The reaction O(g) → O(surface) on initially bare GaAs(110), after adsorbing 13.3 O per nm² (1.35 nm² cell) was studied in r²SCAN+rVV10 (remark: this method missed its lab check on metals; a rebuilt layer, which a real surface needn't reach), where its avg. reaction energy, zero to current coverage equals -5.39 eV.